NaFeGe2O6 pyroxene was studied in PBEsol+DMFT (remark: not the ground state), where its calculated E_g equals 4.17 eV.